N on S's site beside a vacancy of S across the layer in free-standing monolayer 2H-WS2
functional: HSE06
remark: not checked against measurements
charge-neutral formation energy with respect to N2 gas and α-sulfur: 4.59 eV